Simulation summary

With HISS, we obtain for Pb<sub>2</sub>Cd<sub>2</sub>S<sub>3</sub>Te in Pm a lowest Γ-point phonon frequency excluding acoustic modes (imaginary reported as negative) of 26.33 cm-1.
Calculations on BSeF in Amm2 (on the lattice of BSF) with HSE06+D3 (remark: without LO-TO splitting) yield a maximum zone-center phonon frequency (no LO-TO splitting) of 1371 cm-1.